DFT results

compound  symmetry  case  method  calculated band gap [eV]
KScO2  Pna21, #33  -  DFT-HSE06  5.15
La3ThW6O24  P1  no spin  DFT-HSE06  2.17